Simulation summary

At the r²SCAN+rVV10 level, ordered SbAsTe2.5S0.5 (11-20) [R3m, no. 160] shows a specific surface energy of 0.43 J/m². At the r²SCAN level, Ti5MoGa2H2 (101) [P4/mmm, no. 123] shows a specific surface energy of 2.02 J/m². At the r²SCAN+rVV10 level, trifluorosulfonium tetrafluoroborate (10-10) [P-3, no. 147] shows a specific surface energy of 0.05 J/m². According to r²SCAN+rVV10, KGaGeAs2 (01-12) [R3m, no. 160] (remark: may be polar) has a specific surface energy of 0.56 J/m².